First-principles data

r2SCAN+rVV10 run on BF3 over fluorinated β-Ga2O3(010) bearing F at 2.9 nm⁻² in terminal and 8.7 nm⁻² in bridging sites, coverage 0.73 per nm², intact (remark: the surface is metastable, as it has a lower form) finished: shortest F_ads–Ga_surf bond distance = 1.98 Å, shortest B_ads–F_surf bond distance = 1.54 Å, largest B-F bond length change upon adsorption = 0.154 Å